Calculated properties

- isolated Cu adatom at the A-type step (square microfacet) of Pd(111): GGA-PBEsol distance to the nearest Pd atom (at the step's foot) 2.47 Å, Bader charge (at the step's foot) 0.23 e, magnitude of its Hirshfeld spin moment (at the step's foot) 0.00 μB